First-principles data

Crystal	Case	Method	Remark	Isotropic ¹⁷⁷Hf hyperfine coupling a [MHz]	Axial ¹⁷⁷Hf hyperfine coupling b (A∥ = a + 2b) [MHz]
m-hafnia	Zr on the Hf site neighboring F on the O site, charge 0, spin 1/2, on the O site with 3 Hf at a mean 2.08 Å, about C1 symmetry, nucleus: Hf with 7 O at 2.03 to 2.25 Å, 3.37 Å from the atom with the most spin	r2SCAN on HSE06 geometries	hardly checked against measurements for such a metal; the isotropic part lacks core polarization	-7.88	0.64